Computed values

r2SCAN gives Nb6RuSn in Pm-3 an electron-phonon coupling constant λ of 0.595 and an electrons' mean free path at 300 K of 2.777 nm.

r2SCAN+SOC predicts that orthorhombic MgTiCu4 in Cmmm, No. 65 has a density of states within about 0.2 eV of the Fermi level of 0.408 states/eV per atom.

r2SCAN predicts that tetragonal YTiCu2 in P4/mmm, No. 123 has a volume of 17.3 Å³ per atom.

r2SCAN+rVV10 gives Sc2YAl3N6 in P3m1 an electron effective mass of 0.40 electron masses.

r2SCAN+D4 predicts that orthorhombic ordered K0.75Rb0.25Cl in Cmmm, No. 65 has a volume of 32.1 Å³ per atom.

r2SCAN+SOC predicts that Ca2IrRhN2 in Pmmm has a density of states within about 0.4 eV of the Fermi level of 0.396 states/eV per atom.

WC predicts that orthorhombic MgZn2SeTe2 in Imm2, No. 44 (constrained to the CdZn2SeTe2 lattice) has a theoretical smallest direct gap of 1.319 eV.

PET-MAD-S 1.6 (machine-learned potential) predicts that LaZrPb in P4/nmm has a volume of 29.5 Å³ per atom.